- vacuum-separated HfO$_2$ (010) slab containing 6 cation layers and constructed from the monoclinic structure (space group P21/c), with 2 HF taken up on each face per 26 Å² cell: HSE06 on r²SCAN+rVV10 geometries (remark: not checked against measurements; sensitive to the arrangement of H; the k-mesh can miss a band edge) ionisation energy (mean of both faces) 8.43 eV, electron affinity (mean of both faces) 2.58 eV, computed band gap (counting any surface states) 5.85 eV
- isolated slab with 6 metal-atom layers built from bulk antipolar Pbca ZrO$_2$ in the (100) orientation, indexed on a 10.1 × 5.3 × 5.1 Å cell, with 2 HF taken up on each face per 27 Å² cell: r²SCAN+rVV10 (remark: the same calculation in HSE06 missed its lab check; sensitive to the arrangement of H; the k-mesh can miss a band edge) ionisation energy (from the bulk band edge, mean of both faces) 8.03 eV